Task: estimate the transition-state theory on rev-vdW-DF2//r2SCAN+rVV10 (no better than guessing on published processes) result for the initial uptake of Mo(C6H6)2 after the inhibitor acetylacetone (enol) (100 Pa; a full layer wherever it stays) on bare Mo(110) vs. a-SiO2 (4.1 OH/nm²) (precursor supplied at 10 Pa) (remark: this method missed its lab check on sticking probabilities; first steps on ideal surfaces, not a film's selectivity; one patch of a glass that a learned potential made; the limits are for a further step that takes 1 s or no time; the slab has a lower form; this approach missed its lab check on selectivity; uptake on Mo(110) is rough; uptake on SiO2 may be too low).
Answer: lower limit of log10 of the uptake rate on Mo(110) over that on SiO2 (150 °C) -19.2, lower limit of log10 of the uptake rate on Mo(110) over that on SiO2 (250 °C) -14.9, lower limit of log10 of the uptake rate on Mo(110) over that on SiO2 (350 °C) -11.9, upper limit of log10 of the uptake rate on Mo(110) over that on SiO2 (150 °C) -15.8, upper limit of log10 of the uptake rate on Mo(110) over that on SiO2 (250 °C) -9.5 and upper limit of log10 of the uptake rate on Mo(110) over that on SiO2 (350 °C) -5.2